First-principles data

1. orthorhombic HfO2 (Pca21), Zr_Hf–Y_Hf, charge +1, spin 1, about C1 symmetry, nucleus: Hf with 7 O at 2.05 to 2.21 Å, 4.2 Å from the atom with the most spin: r2SCAN on HSE06 geometries (remark: the electron may be partly the host's own; the isotropic part lacks core polarization) A_iso(¹⁷⁷Hf) -10.4 MHz, axial part (A∥ − A_iso)/2 of the ¹⁷⁷Hf hyperfine tensor 0.30 MHz